Computed values

AsNbS4, sheet
functional: DFT-PBEsol
unit-cell parameter a: 3.360 Å
b: 6.029 Å
mean nearest-neighbour (NN) spacing: 2.394 Å
thickness between the outermost atoms: 3.248 Å

GeBi2Te4 (R-3m)
functional: rVV10
unit-cell parameter a: 4.431 Å
unit-cell edge length c: 41.88 Å
mass density: 7.002 g cm⁻³
mean nearest-neighbour (NN) spacing: 3.091 Å
distance from tellurium to the closest atom in its first coordination shell: 3.068 Å
longest Te–X distance (X = first-shell neighbor): 3.320 Å
measured: a = 4.324, c = 41.38 Å (hexagonal), density 7.512 g/cm³ (trigonal, calculated from X-ray cell)

Ga2B3P5 (Imm2), +2.4% [001] uniaxial strain
functional: DFT-PBEsol
unit-cell parameter a: 3.397 Å
b: 17.05 Å
unit-cell edge length c: 5.095 Å
mass density: 3.676 g cm⁻³
mean nearest-neighbour (NN) spacing: 2.060 Å
distance from phosphorus to the closest atom in its first coordination shell: 1.994 Å

Hf4CrN5 (I4/m), biaxial ε∥ = -3%, (001) plane
functional: DFT-PBEsol
unit-cell parameter a: 6.776 Å
unit-cell edge length c: 4.508 Å
mass density: 13.41 g cm⁻³
mean nearest-neighbour (NN) spacing: 2.115 Å
distance from hafnium to the closest atom in its first coordination shell: 2.115 Å
longest Hf–X distance (X = first-shell neighbor): 2.255 Å